DFT results

| formula | symmetry | system | method | remark | result |
|---|---|---|---|---|---|
| monoclinic HfO2 | P21/c | interstitial Li, charge 0, spin 1/2, about C1 symmetry, nucleus: O with 4 Hf at 2.13 to 2.25 Å, 3.82 Å from the atom with the most spin | HSE06 hybrid DFT | this charge is never the stable one | isotropic ¹⁷O hyperfine coupling a -3.02 MHz; axial ¹⁷O hyperfine coupling b (A∥ = a + 2b) -3.62 MHz; quadrupole coupling eQVzz/h of ¹⁷O -0.81 MHz; field-gradient asymmetry η 0.33; net spin on the atom (in its Voronoi cell) 0.046 electrons; net p spin on the atom (in its PAW sphere) 0.012 electrons |
| α-quartz silica | - | carbon–hydrogen defect pair (C_O–Hᵢ), charge 0, spin 1/2, about C1 symmetry, nucleus: O with 2 Si at 1.61 to 1.62 Å, 2.85 Å from the atom with the most spin | DD-PBE0 on HSE06 geometries | - | isotropic ¹⁷O hyperfine coupling a -3.52 MHz; axial ¹⁷O hyperfine coupling b (A∥ = a + 2b) -3.24 MHz; quadrupole coupling eQVzz/h of ¹⁷O -5.30 MHz; net spin on the atom (in its Voronoi cell) 0.018 electrons |
| rutile (titanium dioxide) | - | vacancy on the oxygen sublattice (V_O), charge 0, spin 1, about C1 symmetry, nucleus: O with 3 Ti at 1.75 to 2.03 Å, 5.78 Å from the atom with the most spin | r2SCAN on HSE06 geometries | in a test radical the isotropic part was over 25% off the all-electron value | isotropic ¹⁷O hyperfine coupling a 1.87 MHz; axial ¹⁷O hyperfine coupling b (A∥ = a + 2b) -0.85 MHz |
| InGaZnO4 | P2/m | vacancy of Zn, Ga and Zn ordered in rows, charge -1, spin 1/2, about Cs symmetry, nucleus: O with 2 Ga at 1.84 Å and 1 Zn at 2.16 Å, 3.06 Å from the atom with the most spin | DD-PBE0 on HSE06 geometries | this charge is never the stable one | isotropic ¹⁷O hyperfine coupling a -5.40 MHz; axial ¹⁷O hyperfine coupling b (A∥ = a + 2b) -5.12 MHz; quadrupole coupling eQVzz/h of ¹⁷O -4.83 MHz; net spin on the atom (in its Voronoi cell) 0.027 electrons |
| hafnon (hafnium silicate) | - | boron-for-silicon substitution (B_Si), charge 0, spin 1/2, about Cs symmetry, nucleus: O with 1 B at 1.45 Å and 2 Hf at 2.14 to 2.22 Å, 2.5 Å from the atom with the most spin, mean of 2 alike | r2SCAN on HSE06 geometries | in a test radical the isotropic part was over 25% off the all-electron value | isotropic ¹⁷O hyperfine coupling a -7.58 MHz; axial ¹⁷O hyperfine coupling b (A∥ = a + 2b) -12.3 MHz |
| MgO | Fm-3m | C on O's site, charge -1, spin 1/2, about D3d symmetry, nucleus: O with 6 Mg at 2.07 to 2.17 Å, 3.02 Å from the atom with the most spin, mean of 6 alike | PBEsol on HSE06 geometries | - | isotropic ¹⁷O hyperfine coupling a -11.9 MHz; axial ¹⁷O hyperfine coupling b (A∥ = a + 2b) -4.36 MHz; quadrupole coupling eQVzz/h of ¹⁷O 0.20 MHz; net spin on the atom (in its Voronoi cell) 0.027 electrons |
| wurtzite zinc oxide | - | tin–vacancy defect pair (Sn_Zn–V_Zn), charge +1, spin 1/2, about C1 symmetry, nucleus: O with 3 Zn at 2.00 to 2.01 Å, with the most spin | PBEsol on HSE06 geometries | - | isotropic ¹⁷O hyperfine coupling a -17.0 MHz; axial ¹⁷O hyperfine coupling b (A∥ = a + 2b) -58.5 MHz; quadrupole coupling eQVzz/h of ¹⁷O -3.21 MHz; net spin on the atom (in its Voronoi cell) 0.410 electrons |
| α-Al2O3 | R-3c | C on Al's site next to interstitial O, charge 0, spin 1/2, about C1 symmetry, nucleus: O with 4 Al at 1.82 to 2.08 Å, 2.23 Å from the atom with the most spin | DD-PBE0 on HSE06 geometries | this charge is never the stable one | isotropic ¹⁷O hyperfine coupling a -25.3 MHz; axial ¹⁷O hyperfine coupling b (A∥ = a + 2b) -9.57 MHz; quadrupole coupling eQVzz/h of ¹⁷O -2.12 MHz; net spin on the atom (in its Voronoi cell) 0.051 electrons |
| diamond cubic Si | Fd-3m | vacancy of Si next to interstitial O, charge +1, spin 1/2, about C2v symmetry, nucleus: O with 2 Si at 1.71 Å, part of the defect, 3.23 Å from the atom with the most spin | HSE06 hybrid DFT | - | isotropic ¹⁷O hyperfine coupling a -72.9 MHz; axial ¹⁷O hyperfine coupling b (A∥ = a + 2b) -1.79 MHz; quadrupole coupling eQVzz/h of ¹⁷O -6.71 MHz; field-gradient asymmetry η 0.25; net spin on the atom (in its Voronoi cell) 0.065 electrons; net s spin on the atom (in its PAW sphere) 0.008 electrons |
| monoclinic gallium oxide | - | manganese-for-gallium substitution (Mn_Ga), charge 0, spin 2, on the Ga site with 6 O at a mean 2.00 Å, about C1 symmetry, nucleus: O with 3 Ga at 1.84 to 2.03 Å and 1 Mn at 2.21 Å, 2.21 Å from the atom with the most spin | r2SCAN on HSE06 geometries | in a test radical the isotropic part was over 25% off the all-electron value | isotropic ¹⁷O hyperfine coupling a -14.1 MHz; axial ¹⁷O hyperfine coupling b (A∥ = a + 2b) -2.53 MHz |
| ordered Hf₀.₅Zr₀.₅O₂ | Pc, #7 | carbon-for-oxygen substitution (C_O), polar orthorhombic phase, Hf and Zr in alternate (001) planes, charge +3, spin 1/2, on the O site with 2 Hf and 2 Zr at a mean 2.19 Å, about C1 symmetry, nucleus: O with 1 C at 1.38 Å, 2 Zr at 2.16 to 2.48 Å and 1 Hf at 2.29 Å, 1.38 Å from the atom with the most spin | DD-PBE0 on HSE06 geometries | - | isotropic ¹⁷O hyperfine coupling a -8.69 MHz; axial ¹⁷O hyperfine coupling b (A∥ = a + 2b) -15.4 MHz; quadrupole coupling eQVzz/h of ¹⁷O -6.57 MHz; net spin on the atom (in its Voronoi cell) 0.091 electrons |
| disilicon dinitride oxide | Cmc2₁, #36 | boron–vacancy defect pair (B_Si–V_N), charge -1, spin 1/2, about C1 symmetry, nucleus: O with 1 B at 1.42 Å and 1 Si at 1.62 Å, 1.42 Å from the atom with the most spin | HSE06 hybrid DFT | this charge is never the stable one | isotropic ¹⁷O hyperfine coupling a -55.4 MHz; axial ¹⁷O hyperfine coupling b (A∥ = a + 2b) -4.17 MHz; quadrupole coupling eQVzz/h of ¹⁷O -6.51 MHz; field-gradient asymmetry η 0.35; net spin on the atom (in its Voronoi cell) 0.036 electrons; net s spin on the atom (in its PAW sphere) 0.006 electrons |